Simulation summary

* NH2-covered α-cristobalite SiO2(101) (4.9 groups per 100 Å²), reaction N-H* + Zr(NMe2)4 → N-Zr(NMe2)3* + HNMe2 (first ligand exchange), 1.63 nm² simulation cell: RPBE//r2SCAN+rVV10 (remark: r2SCAN+rVV10 missed its lab check on barriers; the surface is metastable, as it has a lower form) transition-state energy relative to the adsorbed state 0.56 eV, transition-state energy relative to the separated reactants 1.21 eV, reverse activation energy from the adsorbed products 0.71 eV, overall energy barrier including desorption (largest rise from any state to a later one) 1.21 eV
* H-capped Si(110) surface, one H per top-layer Si atom, reaction Si-H* + MoO2Cl2 → Si-MoO2Cl* + HCl (ligand exchange on a hydrogen-ended surface), 1.25 nm² simulation cell: RPBE//r2SCAN+rVV10 (remark: not checked against measurements) transition-state energy relative to the adsorbed state 2.30 eV, transition-state energy relative to the separated reactants 2.51 eV, reverse activation energy from the adsorbed products 1.25 eV, overall energy barrier including desorption (largest rise from any state to a later one) 2.51 eV